compound  space group  functional  calculated band gap [eV]
B2NP  P-4m2  RS-DDH  2.02